{"compound": "dipolar dissociation (DD) channel e⁻ + SiHBr3 → H⁻ + [SiBr3]⁺ + e⁻ (gas phase)", "method": "r2SCAN-D4//ωB97X-D3(BJ)", "remark": "not checked against measurements", "0 K thermochemical threshold energy [eV]": 10.54}
{"compound": "the gas-phase dissociative electron attachment e⁻ + OsBr4 → OsBr3⁻ + Br", "method": "CCSD(T)//ωB97X-D3(BJ)", "remark": "not checked against measurements; a large triples correction; a ground state's spin is unsure", "0 K thermochemical threshold energy [eV]": -0.69}
{"compound": "the gas-phase dissociative ionization e⁻ + BMe2(AsH3) → BMe(AsH3) + CH3⁺ + 2 e⁻", "method": "PBE0-D3(BJ)//ωB97X-D3(BJ)", "remark": "not checked against measurements; a ground state's spin is unsure; the neutral has a lower form", "0 K thermochemical threshold energy [eV]": 13.89}
{"compound": "gas-phase dissociative electron attachment e⁻ + GaMe2(tBu) → GaMe(tBu)⁻ + CH3", "method": "PBE0-D3(BJ)//ωB97X-D3(BJ)", "remark": "not checked against measurements", "0 K thermochemical threshold energy [eV]": 2.06}
{"compound": "the gas-phase dissociative electron attachment e⁻ + SiBrI2 → SiI2 + Br⁻", "method": "r2SCAN-D4//ωB97X-D3(BJ)", "remark": "not checked against measurements", "0 K thermochemical threshold energy [eV]": -0.77}
{"compound": "the gas-phase dissociative ionization e⁻ + TeCl(OEt) → Te(OEt) + Cl⁺ + 2 e⁻", "method": "PBE0-D3(BJ)//ωB97X-D3(BJ)", "remark": "not checked against measurements", "0 K thermochemical threshold energy [eV]": 15.74}
{"compound": "gas-phase dissociative ionization e⁻ + Mo(tBu)F5 → MoF5 + tBu⁺ + 2 e⁻", "method": "B2GP-PLYP-D3(BJ)//ωB97X-D3(BJ)", "remark": "not checked against measurements", "0 K thermochemical threshold energy [eV]": 7.79}
{"compound": "the gas-phase ion-pair formation e⁻ + BMe2(OH2) → BMe(OH2)⁺ + CH3⁻ + e⁻", "method": "CCSD(T)//ωB97X-D3(BJ)", "remark": "not checked against measurements", "0 K thermochemical threshold energy [eV]": 9.61}
{"compound": "Zn(NiPr2) + H⁺ + 2e⁻ channel in the electron ionization of gas-phase ZnH(NiPr2)", "method": "B2GP-PLYP-D3(BJ)//ωB97X-D3(BJ)", "remark": "not checked against measurements", "0 K thermochemical threshold energy [eV]": 17.00}
{"compound": "gas-phase electron-impact dissociative ionization MoCl4(OH) + e⁻ → OH⁺ + MoCl4 + 2e⁻", "method": "PBE0-D3(BJ)//ωB97X-D3(BJ)", "remark": "not checked against measurements", "0 K thermochemical threshold energy [eV]": 15.39}
{"compound": "the gas-phase dissociative ionization e⁻ + ZnEt(NCO) → Zn(NCO) + C2H5⁺ + 2 e⁻", "method": "PBE0-D3(BJ)//ωB97X-D3(BJ)", "remark": "not checked against measurements", "0 K thermochemical threshold energy [eV]": 11.11}
{"compound": "BH(CO) + H⁺ + 2e⁻ channel in the electron ionization of gas-phase BH2(CO)", "method": "r2SCAN-D4//ωB97X-D3(BJ)", "remark": "not checked against measurements", "0 K thermochemical threshold energy [eV]": 17.30}
{"compound": "gas-phase dissociative electron attachment e⁻ + InCl2(NEtMe) → InCl2⁻ + NEtMe", "method": "ωB97M-V//ωB97X-D3(BJ)", "remark": "not checked against measurements", "0 K thermochemical threshold energy [eV]": -0.93}
{"compound": "gas-phase dissociative electron attachment e⁻ + Si(OH)(OEt)3 → Si(OEt)3⁻ + OH", "method": "r2SCAN-D4//ωB97X-D3(BJ)", "remark": "not checked against measurements", "0 K thermochemical threshold energy [eV]": 4.35}
{"compound": "gas-phase dissociative electron attachment e⁻ + GeMe2(OMe) → GeMe(OMe) + CH3⁻", "method": "ωB97M-V//ωB97X-D3(BJ)", "remark": "not checked against measurements", "0 K thermochemical threshold energy [eV]": 1.43}
{"compound": "gas-phase dissociative electron attachment e⁻ + ZnCl(acac) → Zn(acac) + Cl⁻", "system": "acac: acetylacetonato", "method": "r2SCAN-D4//ωB97X-D3(BJ)", "remark": "not checked against measurements", "0 K thermochemical threshold energy [eV]": 0.99}
{"compound": "gas-phase dissociative ionization e⁻ + GeMeBr2 → GeBr2 + CH3⁺ + 2 e⁻", "method": "ωB97M-V//ωB97X-D3(BJ)", "remark": "not checked against measurements", "0 K thermochemical threshold energy [eV]": 11.02}
{"compound": "gas-phase dissociative ionization e⁻ + HMe-amd → CH3NHCNCH3⁺ + CH3 + 2 e⁻", "system": "parent molecule: N,N'-dimethylacetamidine", "method": "PBE0-D3(BJ)//ωB97X-D3(BJ)", "0 K thermochemical threshold energy [eV]": 9.45}
{"compound": "gas-phase dissociative electron attachment e⁻ + SnCl3(OEt) → SnCl2(OEt)⁻ + Cl", "method": "PBE0-D3(BJ)//ωB97X-D3(BJ)", "remark": "not checked against measurements", "0 K thermochemical threshold energy [eV]": -0.17}
{"compound": "gas-phase dissociative ionization e⁻ + IrCp(CO)(PH3) → IrCp(CO)⁺ + PH3 + 2 e⁻", "method": "ωB97M-V//ωB97X-D3(BJ)", "remark": "not checked against measurements", "0 K thermochemical threshold energy [eV]": 9.30}
{"compound": "the gas-phase dissociative ionization e⁻ + GaCl → Ga + Cl⁺ + 2 e⁻", "method": "CCSD(T)//ωB97X-D3(BJ)", "remark": "not checked against measurements", "0 K thermochemical threshold energy [eV]": 17.61}
{"compound": "the gas-phase ion-pair formation e⁻ + Sc(OMe) → Sc⁺ + OCH3⁻ + e⁻", "method": "B2GP-PLYP-D3(BJ)//ωB97X-D3(BJ)", "remark": "not checked against measurements; spin-contaminated", "0 K thermochemical threshold energy [eV]": 9.49}
{"compound": "gas-phase dissociative ionization e⁻ + FeCp(CO) → Fe(CO)⁺ + Cp + 2 e⁻", "method": "PBE0-D3(BJ)//ωB97X-D3(BJ)", "remark": "not checked against measurements", "0 K thermochemical threshold energy [eV]": 10.64}
{"compound": "the gas-phase ion-pair formation e⁻ + ScH(OMe)2 → ScH(OMe)⁺ + OCH3⁻ + e⁻", "method": "r2SCAN-D4//ωB97X-D3(BJ)", "remark": "not checked against measurements", "0 K thermochemical threshold energy [eV]": 9.48}